Simulation summary

Task: estimate the Stillinger-Weber (force field) result for Zn5S2SeTe2 (space group R3m).
Answer: lowest optical phonon at the zone centre (negative if imaginary) 42.48 cm⁻¹

Q: What does DFT (r2SCAN) give for CsCdCl₂Br (space group P4/mmm)?
A: The volume is 30.7 Å³/atom.